Computed values

Formula & Symmetry & System & Theory & Remark & Result \\
\hline
SnGe2SiO8 & P3 & at 10 GPa & PBE & - & volumetric change -16.35 % \\
Sc2PbSnO6 & P4/mmm & - & MACE-MPA-0 (machine-learned potential) & - & ΔH_f -1.42 eV per atom \\
TiNbO4 & P-4m2, no. 115 & - & PBE & - & average volume per atom 10.5 A^3/atom \\
VSn2S6 & P-3m1 & at 3 GPa & r2SCAN+rVV10 & - & calculated band gap E_g 0.00 eV \\
SrTiO3 & P63/mmc, no. 194 & +2% uniaxial strain along [1-100] & MACE-MPA-0+D3(BJ) (machine-learned potential) & - & strain energy per atom 1.499 meV atom⁻¹; uniaxial normal stress (compression negative) 3.264 GPa \\
CdZn7S6Te2 & P3m1, no. 156 & - & HSE06@PBE & - & calculated band gap E_g 0.99 eV \\
PtBiSb & R3, no. 146 & -1.5% biaxial strain in the (0001) plane & PBE & - & average volume per atom 25.1 A^3/atom \\
K2CuF4 & I4/mmm, no. 139 & - & LDA & not the ground state; doubtful & density of states N(E) averaged over approximately E_F ± 0.4 eV 0.360 states/eV per atom \\
ordered Sc0.5In0.5N & Pmn21, no. 31 & - & r2SCAN+D3(BJ) & - & wavenumber of the lowest-lying optical phonon at the Brillouin zone centre (negative if imaginary) 99.77 cm-1; average high-frequency dielectric constant 6.328; zero-frequency electronic refractive index (directional average) 2.516 \\
Na5LiF6 & P-3m1, no. 164 & - & PBE & - & average electron effective mass 0.62 mₑ \\
Zr3CN2 & C2/m & +3.6% shear strain between [001] and [010] & MACE-MPA-0 (machine-learned potential) & - & strain energy per atom 8.056 meV atom⁻¹; shear component of the stress tensor 5.704 GPa \\
AsTe & P63/mmc, no. 194 & started as NiAs type & PET-OMAD-S (machine-learned potential) & - & average volume per atom 24.7 A^3/atom \\